First-principles data

InGaZnO$_4$ (space group R3m) doped with 3.1×10²¹ cm⁻³ Pb on 25% of the Ga sites, periodically doped crystal, Ga and Zn segregated by layer, neutral dopants, cell held at the pristine r2SCAN size and shape, no spin-orbit interaction by r²SCAN (remark: not checked against measurements; its carriers are neither clearly free nor bound) -> mean energy of the Pb s level in the conduction band (above the valence band edge) 2.04 eV, bottom of the Pb s level in the conduction band (above the valence band edge) 1.24 eV, top of the Pb s level in the conduction band (above the valence band edge) 2.33 eV, filling of the Pb s level in the conduction band 46 %, share on Pb of the Pb s level in the conduction band 33 %